Calculated properties

Within revPBE, a (111) film of Fe3Pt (about 11 Å thick, with Ru for the outermost Fe) is found to have a workfunction of 5.02 eV.
The (010) surface of ZrTaMo (Cmmm) (6.9 Å film) was studied in RPBE, where its workfunction equals 4.17 eV.
Within r2SCAN meta-GGA, a (110) film of LaAlGe (about 8 Å thick, with Sn for the outermost Al) is found to have a workfunction of 3.66 eV.
tetragonal RhAl3(110) surface (#123) (d_slab = 6.0 Å) was studied in r2SCAN meta-GGA, where its workfunction equals 4.57 eV.